When AgSb2Sn2 (C2/m, no. 12) is calculated with r2SCAN+rVV10, the Fermi-level DOS including spin-orbit effects is 0.34 per eV per atom.
We ran r2SCAN on Fe3Pt5 (Cmmm, no. 65) and found that its plasma energy is 2.93 eV, its root-mean-square Fermi velocity is 3.39 ×10⁵ m/s, its bulk resistivity × electron mean free path is 21.5 ×10⁻¹⁶ Ω m², its ωp,min is 2.76 eV, its largest principal value of ωp is 3.11 eV and its resistivity scaling figure of merit ρλ for the best axis is 18.7 ×10⁻¹⁶ Ω m².
We ran r2SCAN shifted to the HSE06 gap + spin-orbit coupling on AtCsO6Pt (P312, no. 149) and found that its computed energy difference ΔE (absorption onset minus band gap) is 0.11 eV, its direct-transition absorption onset at α = 10 × 10⁴ cm⁻¹ is 2.12 eV and its ideal solar cell efficiency for a 0.5 μm thick absorber with direct absorption only is 19.7 %.
When Ba6Bi2SbAt3 (C2/m) is calculated with r2SCAN+rVV10, the Ba–Sb nearest-neighbor distance is 3.43 Å, the Ba–Bi nearest-neighbor distance is 3.47 Å and the Ba–At nearest-neighbor distance is 3.78 Å.
We ran r2SCAN on AuCuGaTi (F-43m, no. 216) and found that its L* (CIELAB colour) is 72, its CIELAB a* is 4, its colour coordinate b* is 6 and its chroma in the CIE L*a*b* colour space is 7.
When K2B4O5(OH)4·H2O (P-1) is calculated with r2SCAN + spin-orbit coupling, the spin-orbit-induced spin splitting in the valence band is 0.00 meV, the linear spin-splitting coefficient for holes is 0.00 eV Å, the conduction-band spin splitting is 0.00 meV and the CB spin-splitting coefficient α is 0.00 eV Å.
When AgF6NaRb (C2, no. 5) is calculated with HSE06, the computed direct band gap is 2.24 eV.
When Al2InZr2 (P4/mbm, no. 127) is calculated with r2SCAN, the volume-specific absorption cross-section σ_abs/V of a small sphere in H₂O (400–700 nm) is 12 μm²/μm³ and the volume-specific absorption cross-section σ_abs/V of a small sphere in H₂O (700–1350 nm) is 5.1 μm²/μm³.